First-principles data

transition-state theory on PBEsol predicts that a Hf monomer at a close-packed step on Rh(100) (remark: the same calculation in r2SCAN+rVV10 missed its lab check on barriers; the prefactor is assumed, and may be tenfold off) has a single-path rate of adatom descent at the step via atomic exchange at 25 °C of 5.1e-06 s⁻¹, a single-path rate of adatom descent at the step via atomic exchange at 100 °C of 0.017 s⁻¹, a single-path rate of adatom descent at the step via atomic exchange at 250 °C of 180 s⁻¹ and a single-path rate of adatom descent at the step via atomic exchange at 400 °C of 30000 s⁻¹.